First-principles data

1. argyrodite Ag7PS6: r²SCAN conduction-band density of states effective mass 0.23 m₀, density of states effective mass of holes m_dh 9.43 m₀, minimum interband spacing to the next-higher band over near-edge electron states 0.56 eV, lightest principal electron mass 0.24 m₀, electron effective mass in the heaviest direction 0.24 m₀, abs(E_c↑ − E_c↓) 0.00 eV
2. polar orthorhombic hafnium(IV) oxide (space group Pca21, no. 29): DD-r2SCANH with spin-orbit coupling computed band-gap energy 6.83 eV [lab value: HfO2 (phase not stated): band gap 5.9 eV]